Simulation summary

formula, space group, system, observed, method, result
hafnium titanium carbide Hf6TiC7, "R-3m, #166", -, -, r²SCAN+SOC, density of states within about 0.4 eV of the Fermi level 0.126 states/eV per atom
AlB2-type niobium diboride, -, -, -, LDA, density of states within about 0.4 eV of the Fermi level 0.346 states/eV per atom
CoNiIr2, P4/mmm, -, -, r²SCAN, density of states within about 0.4 eV of the Fermi level 1.066 states/eV per atom; spin polarisation near the Fermi level 5.75 %; largest spin moment on one atom 2.159 μB
Ca8PdAu5Zn2, Fmm2, -, -, r²SCAN+rVV10, density of states within about 0.4 eV of the Fermi level 0.526 states/eV per atom; energy of mixing from Ca4Au3Zn and Ca4Pd3Zn in the Pmm2 structure -0.732 meV/atom
RhNi4CuAl6 intermetallic, "Amm2, #38", "neutral nickel vacancy (site 1 of 4), calculated in a cell of 24 atoms", -, r²SCAN-L, density of states within about 0.4 eV of the Fermi level 0.401 states/eV per atom
θ-tantalum nitride, -, "nickel at the tantalum position, substitution level 1/18", -, SOGGA, density of states within about 0.4 eV of the Fermi level 0.157 states/eV per atom
MgLaCu2Si2, C2/m, -, -, r²SCAN, density of states within about 0.4 eV of the Fermi level 0.340 states/eV per atom
CoAl11 intermetallic, "P-3m1, #164", -, -, r²SCAN, density of states within about 0.4 eV of the Fermi level 0.419 states/eV per atom; spin polarisation near the Fermi level -12.88 %; largest spin moment on one atom 1.067 μB
Sc4Ru2NiGa intermetallic, "R-3m, #166", "neutral scandium-on-nickel antisite defect, calculated in a cell of 32 atoms", -, GGA-PBEsol, density of states within about 0.4 eV of the Fermi level 0.656 states/eV per atom
calcium iridium indium nitride Ca2IrInN, "P4/mmm, #123", "oxygen at the nitrogen position, substitution level 1/6", -, HSE06, density of states within about 0.4 eV of the Fermi level 0.331 states/eV per atom
yttrium gallium antimonide YGa2Sb, "P4/mmm, #123", -, -, r²SCAN+SOC, density of states within about 0.4 eV of the Fermi level 0.337 states/eV per atom
uranium palladium silicide UPd2Si2, "Fmmm, #69", -, "UPd2Si2 (ThCr2Si2 type, I4/mmm): ordered moment = 2 μB (for U)", LDA, density of states within about 0.4 eV of the Fermi level 1.559 states/eV per atom; largest spin moment on one atom 1.798 μB
Pd3Al, P4/mbm, "neutral Pd vacancy (site 2 of 3), 32-atom cell", -, HSE06, density of states within about 0.4 eV of the Fermi level 0.366 states/eV per atom
SrCa5Ag6, P2/m, -, -, HSE06, density of states within about 0.4 eV of the Fermi level 0.590 states/eV per atom
Zr3CN2, P-6m2, "neutral Zr vacancy (site 3 of 4), 36-atom cell", -, BEEF-vdW, density of states within about 0.4 eV of the Fermi level 0.326 states/eV per atom
zirconium tantalum carbide ZrTa4C5, "I4/mmm, #139", -, -, HSE06, density of states within about 0.4 eV of the Fermi level 0.245 states/eV per atom